DFT results

We ran RPBE//r2SCAN+rVV10 on the reaction SiMe2(NMe2)2 → C6H17N2Si* + H* (by C-H scission; SiMe2(NMe2)2 = bis(dimethylamino)dimethylsilane) on clean Mo(110) (supercell area of 1.12 nm²) (remark: r2SCAN+rVV10 missed its lab check on barriers; crowded by its periodic images) and found that its activation barrier (from the adsorbed state) is 0.22 eV. When the etch step (*O)Si(OH)3 + HF(g) → *OH + SiF(OH)3(g) (HF breaking the last Si-O back bond; once the site has reacted with 2 H2O) on noncrystalline SiO₂ surface with 4.1 OH per 100 Å² (initial d(Si-O) = 1.61, 1.61, 1.63, 1.65 Å at the reacting Si, 1.63 Å bond broken, cell area 1.45 nm²) is calculated with HSE06-D3(BJ)//r2SCAN+rVV10 (remark: r2SCAN+rVV10 missed its lab check on barriers; one patch of a glass that a learned potential made; one site of one small amorphous model; the surface is metastable, as it has a lower form), the activation barrier (from the adsorbed state) is 1.58 eV, the transition-state energy (relative to the separated reactants) is 0.93 eV and the reverse barrier (from the adsorbed products) is 1.67 eV. When the reaction PH2(tBu) → PH(tBu)* + H* (PH2(tBu) = (tert-butyl)phosphine) on non-crystalline HfO₂ with 6.7 surface OH groups per square nanometer (supercell area of 1.19 nm²) is calculated with HSE06-D3(BJ)//r2SCAN+rVV10 (remark: r2SCAN+rVV10 missed its lab check on barriers; from a constrained structure, not a true saddle; one patch of a glass that a learned potential made), the activation barrier (from the adsorbed state) is 2.02 eV and the transition-state energy (relative to the separated reactants) is 0.80 eV. When the reaction B(CH3)3(g) → B(CH3)2* + CH3* (dissociative adsorption) at two neighbouring rebonded atoms at a step's foot (bare Si and bare Si) on stepped Si(001)-(2×1) with rebonded SB steps, H-terminated except at the reaction site (surface supercell of 4.73 nm²) is calculated with rev-vdW-DF2//r2SCAN+rVV10 (remark: r2SCAN+rVV10 missed its lab check on barriers), the activation barrier (from the adsorbed state) is 0.27 eV, the transition-state energy (relative to the separated reactants) is -0.57 eV and the reverse barrier is 1.74 eV. When the etch step CH3Cl(g) → CH3 (on 1 Ge) + Cl (on 1 Ge) (CH3Cl breaking its C-Cl bond) on adsorbate-free Ge(100)-p(2×2), buckled dimers (cell area 1.28 nm²) is calculated with RPBE//r2SCAN+rVV10 (remark: not checked against measurements), the activation barrier (from the adsorbed state) is 0.36 eV, the transition-state energy (relative to the separated reactants) is 0.48 eV, the reverse barrier is 2.05 eV and the overall barrier (largest rise from any state to a later one) is 0.48 eV. We ran rev-vdW-DF2//r2SCAN+rVV10 on the reaction GeH3* → GeH2* + H* (decomposition of an adsorbed fragment; the group's H moves to a surface Si atom that is three or more bonds from its site, and its Ge atom bonds to a surface Ge atom that is two bonds from its site) at the two atoms of one dimer (Si-GeH3 and Si-H) on otherwise clean Si(001)-2×1, with one Ge atom in the nearest like top site that isn't bonded to the site (2.36 nm² cell) (remark: r2SCAN+rVV10 missed its lab check on barriers; a bare dimer is flat rather than buckled in some state; a lower path may exist; a spin crossing wasn't calculated; a structure isn't fully relaxed) and found that its activation barrier is 0.76 eV and its reverse barrier is 0.99 eV. We ran optB88-vdW//r2SCAN+rVV10 on the reaction Ru(PhEt)(Et-chd) → RuC8H12(H)* + C8H10* (addition of the surface's N-H to its Et-chd ligand and its Ru, with what it took from the surface in brackets, in which further bonds part too; Ru(PhEt)(Et-chd) = (1-ethyl-1,4-cyclohexadiene)(ethylbenzene)ruthenium) on β-Si3N4(0001) with 6.0 OH and 6.0 NH per nm² (1.50 nm² cell) (remark: r2SCAN+rVV10 missed its lab check on barriers; a higher saddle may lie on the way; a lower path may exist; a spin crossing wasn't calculated; the slab has a lower form) and found that its activation barrier (from the adsorbed state) is 2.52 eV and its transition-state energy (relative to the separated reactants) is 1.47 eV. We ran r2SCAN+rVV10 on the reaction Si-H + H2S → Si-SH + H2 of one molecule with one Si-H bond in hydrogenated amorphous silicon nitride (SiN:H) with 20% H (modelled as Si44N62H26) (at the bond with the lowest transition state found) (remark: barely checked against measurements; the glass is a bond-switching model; probably about 0.2 eV too low, to judge by coupled cluster on molecules) and found that its activation barrier (from the molecule's lowest state beside the bond) is 1.85 eV.